Rh₃K₃TeSe₅ (Cm) was studied in rev-vdW-DF2 (remark: doubtful: it includes the strain energy of another functional's geometry), where its E_mix (ref. KRhSe₂ and KRhTe₂, both R3̄m) equals 9.448 meV per atom.